[r2SCAN] nitrogen dangling bond with two Si neighbours and one Ga neighbour plus an added H atom, near the interface of Si3N4 grown on the polar faces of GaN, 1.3 Å deep in a-Si3N4 on Ga-face GaN (0001), interface 1 (remark: one site in one model; a lower structure may be missing; not checked against measurements): hydrogen binding energy relative to the interstitial 1.8 Å inside amorphous Si3N4, with the Fermi level at the middle of the GaN band gap (positive if bound) = -0.17 eV, binding energy of H relative to an interstitial H 1.8 Å into the amorphous Si3N4, E_F at the conduction-band minimum of GaN (positive = bound) = -0.17 eV